DFT results

Ti5CuSb2 (space group C2/c), neutral Sb-on-Cu antisite, 32-atom cell by r2SCAN+D3(BJ)+SOC => density of electronic states g(E) within roughly 0.4 eV on either side of the Fermi level 0.934 states/eV per atom
Y6AsS5 (space group C2/m) by HISS => density of electronic states g(E) within roughly 0.4 eV on either side of the Fermi level 0.341 states/eV per atom
Hf3Co2Ga4 (space group P3), neutral Hf-on-Ga antisite (12-fold site), 27-atom cell by r2SCAN+rVV10 => density of electronic states g(E) within roughly 0.4 eV on either side of the Fermi level 0.447 states/eV per atom
Ti7CN6 (space group C2/m), neutral N vacancy (site 1 of 3), 42-atom cell by DFT-PBEsol => density of electronic states g(E) within roughly 0.4 eV on either side of the Fermi level 0.388 states/eV per atom
Y2Pd9Te (space group P4/mmm), Bi substituting for Y, 1 in 4 by DFT-HSE06 => density of electronic states g(E) within roughly 0.4 eV on either side of the Fermi level 0.338 states/eV per atom
Cu5Mg (space group R32), neutral N interstitial (N_{i}), 24-site supercell by DFT-r2SCAN => density of electronic states g(E) within roughly 0.4 eV on either side of the Fermi level 0.295 states/eV per atom
Sc5Sb4Se (space group Immm), neutral Sb self-interstitial (Sb_{i}), 30-site supercell by DFT-HSE06 => density of electronic states g(E) within roughly 0.4 eV on either side of the Fermi level 0.211 states/eV per atom
Ir2V4NbZr (space group Pm) by DFT-PBEsol => density of electronic states g(E) within roughly 0.4 eV on either side of the Fermi level 0.849 states/eV per atom, excess enthalpy over a mechanical mixture of P-4m2 ZrNb5Ir2 and P-4m2 ZrV5Ir2 16.28 meV/atom
Ni3AuO (space group Pm-3m) by HISS => density of electronic states g(E) within roughly 0.4 eV on either side of the Fermi level 0.379 states/eV per atom
Al3Ag2Sr (space group P6/mmm), neutral vacancy on the Al sublattice (VAl), 36-site supercell by WC => density of electronic states g(E) within roughly 0.4 eV on either side of the Fermi level 0.335 states/eV per atom
Pd4La3Ge4 (space group C2/m) by DFT-HSE06 => density of electronic states g(E) within roughly 0.4 eV on either side of the Fermi level 0.493 states/eV per atom
BaCa3Al8 (space group Cm), neutral Ca interstitial, 36-atom cell by r2SCAN+SOC => density of electronic states g(E) within roughly 0.4 eV on either side of the Fermi level 0.462 states/eV per atom